DFT results

With r²SCAN+SOC, we obtain for Hf3GeCN (P-3m1, No. 164) a ΔH_f of -1.21 eV/atom.